ωB97M-V//ωB97X-D3(BJ) gives gaseous P(NCO)3 (name: tris(isocyanato)phosphine) (remark: not checked against measurements) an ionization energy without geometry relaxation of 9.80 eV, an IP_ad of 9.08 eV, an adiabatic electron affinity E_ea of 0.74 eV and an anion VDE of 3.34 eV.
ωB97M-V//ωB97X-D3(BJ) gives gaseous RhCp(NH3) (name: ammine(cyclopentadienyl)rhodium) (remark: not checked against measurements) an ionization energy without geometry relaxation of 5.93 eV and an IP_ad of 5.70 eV.
PBE0-D3(BJ)//ωB97X-D3(BJ) predicts that gaseous ZnCl(OAc) (name: (acetato)chlorozinc) (remark: not checked against measurements) has an ionization energy without geometry relaxation of 10.50 eV, an IE_ad (rearranged cation structure) of 10.14 eV, an adiabatic electron affinity E_ea of 0.86 eV and an anion VDE of 2.14 eV.
PBE0-D3(BJ)//ωB97X-D3(BJ) gives gaseous TaF4(NHtBu) (name: (tert-butylamido)tetrafluorotantalum) (remark: not checked against measurements) an ionization energy without geometry relaxation of 9.90 eV, an electron affinity (vertical) of 0.39 eV, an adiabatic electron affinity E_ea of 0.77 eV and an anion VDE of 1.50 eV.
PBE0-D3(BJ)//ωB97X-D3(BJ) predicts that gaseous TaF (name: tantalum monofluoride) (remark: not checked against measurements; includes a large, rough spin-orbit shift) has an ionization energy without geometry relaxation of 7.51 eV, an IP_ad of 7.45 eV, an electron affinity (vertical) of 0.65 eV, an adiabatic electron affinity E_ea of 0.70 eV and an anion VDE of 0.83 eV.
ωB97M-V//ωB97X-D3(BJ) predicts that gaseous CuCp(N2) (name: (cyclopentadienyl)(dinitrogen)copper) (remark: not checked against measurements) has an ionization energy without geometry relaxation of 7.73 eV.
r2SCAN-D4//ωB97X-D3(BJ) gives gaseous ClF3 (name: chlorine trifluoride) (remark: not checked against measurements) an ionization energy without geometry relaxation of 12.21 eV, an IP_ad of 12.08 eV, an electron affinity (vertical) of 1.11 eV, an adiabatic electron affinity E_ea of 3.69 eV and an anion VDE of 5.12 eV.
B2GP-PLYP-D3(BJ)//ωB97X-D3(BJ) gives gaseous Co(CO)2(NO) (name: dicarbonyl(nitrosyl)cobalt) (remark: not a one-electron transition, so may not be a spectrum's first strong band) an ionization energy without geometry relaxation of 7.68 eV.
PBE0-D3(BJ)//ωB97X-D3(BJ) predicts that gaseous GeMe2(iPr) (name: isopropyldimethylgermanium) (remark: not checked against measurements) has an ionization energy without geometry relaxation of 7.08 eV, an IP_ad of 6.15 eV, an electron affinity (vertical) of 0.47 eV, an adiabatic electron affinity E_ea of 1.20 eV and an anion VDE of 1.69 eV.
PBE0-D3(BJ)//ωB97X-D3(BJ) predicts that gaseous Rh(Me-amd)(CO) (name: carbonyl(N,N'-dimethylacetamidinato)rhodium) (remark: not checked against measurements) has an ionization energy without geometry relaxation of 7.08 eV, an IP_ad of 6.78 eV, an electron affinity (vertical) of 0.63 eV and an adiabatic electron affinity E_ea of 1.11 eV.
r2SCAN-D4//ωB97X-D3(BJ) gives gaseous c-C2H4O (name: ethylene oxide) (remark: this method's mean absolute error is over its lab check's limit) an ionization energy without geometry relaxation of 10.42 eV.
ωB97M-V//ωB97X-D3(BJ) predicts that gaseous InCp (name: (cyclopentadienyl)indium) (remark: not checked against measurements) has an ionization energy without geometry relaxation of 8.43 eV and an IP_ad of 7.81 eV.
B2GP-PLYP-D3(BJ)//ωB97X-D3(BJ) predicts that gaseous GaH3(NHMe2) (name: (dimethylamine)trihydridogallium) (remark: not checked against measurements) has an ionization energy without geometry relaxation of 9.76 eV and an adiabatic IP (cation fragments into a weakly bound complex) of 8.12 eV.
ωB97M-V//ωB97X-D3(BJ) predicts that gaseous Mg(OH)(OEt) (name: ethoxo(hydroxo)magnesium) (remark: not checked against measurements) has an ionization energy without geometry relaxation of 9.51 eV, an IP_ad of 9.00 eV, an adiabatic electron affinity E_ea of 0.23 eV and an anion VDE of 0.97 eV.
B2GP-PLYP-D3(BJ)//ωB97X-D3(BJ) predicts that gaseous GaMe2(OMe) (name: methoxodimethylgallium) (remark: not checked against measurements) has an ionization energy without geometry relaxation of 9.82 eV and an IP_ad of 8.91 eV.
B2GP-PLYP-D3(BJ)//ωB97X-D3(BJ) gives gaseous GeH(NMe2) (name: (dimethylamido)hydridogermanium) (remark: not checked against measurements) an ionization energy without geometry relaxation of 8.61 eV, an IP_ad of 8.23 eV, an adiabatic electron affinity E_ea of 0.19 eV and an anion VDE of 0.45 eV.